Calculated properties

LDA gives wurtzite aluminium nitride a frequency of the lowest Γ-point optical mode (negative values denote imaginary frequencies) of 239.6 cm-1, a ⟨ε∞⟩ of 4.471, a long-wavelength index of refraction (isotropic average) of 2.115 and a signed birefringence (nε − nω) of 0.052. In the lab, AlN (P63mc) shows an electronic permittivity of 4.6 and a refractive index of 2.15 (at 413.3 nm).